First-principles data

According to DFT (r2SCAN), CsAg2RhCl6 in R-3 (remark: without LO-TO splitting) has a highest-frequency Γ mode without LO–TO splitting of 309 cm^-1. According to PBEsol0, Zn₂Cd₃Se₂S₂Te in Imm2 has a maximum zone-centre phonon frequency ω_max of the modelled cell of 322.1 cm^-1 and an E_mix (ref. Cd₃Zn₂Se₄Te and Cd₃Zn₂S₄Te, both Imm2) of -1.190 meV atom⁻¹. At the r2SCAN+rVV10 level, trigonal GeSb₄Te₇ (+1.6% uniaxial strain along [1-100]) shows a strain energy Es of 1.550 meV atom⁻¹ and a uniaxial stress σ (positive in tension) of 0.986 GPa. According to PET-OMAD-S (machine-learned potential), GaInTeS₅ in P1 has a compression modulus of 13 GPa. According to DFT-PBEsol, ZrRuIrIn intermetallic in I4̄m2 has a cell volume per atom of 17 Å³/atom. At the DFT (r2SCAN) level, rocksalt PbSe shows a crystal density of 8.064 g cm⁻³, a mean NN distance of 3.089 Å, a lattice parameter along the a axis of 6.177 Å and a mean distance between the lead site and the 4 closest atoms of 3.089 Å. When it is measured, the density is 8.15 g/cm³ (300 K) and a = 6.117 Å (NaCl type, 300 K). According to rev-vdW-DF2, Zr2InN in R-3m has a theoretical E_gap of 0.0 eV. At the TM level, HfNb₂Mn intermetallic in Immm shows a theoretical E_gap of 0.0 eV. At the HSEsol level, Fe₇Ni intermetallic in Im3̄m (remark: without LO-TO splitting) shows a highest-frequency Γ mode without LO–TO splitting of 301 cm^-1. At the hybrid DFT (HSE06) level, MoZrSi₄C₆ in Pmm2 shows an average DOS within approximately ±0.4 eV of the Fermi level of 0.129 states/eV per atom. According to r2SCAN+rVV10, MnTa₂O₆ (manganese tantalum oxide) in C2/m (on the lattice of MnV2O6) has a theoretical E_gap of 1.4 eV. According to DFT (r2SCAN), In₂CuGa₃O₆ (indium copper gallium oxide) in C2/m has a crystal density of 6.826 g cm⁻³, a mean NN distance of 2.011 Å, a lattice parameter along the a axis of 5.151 Å, a b-axis lattice constant of 8.894 Å, a c-axis lattice parameter of 6.578 Å and a conventional unit-cell parameter β of 105.0 °.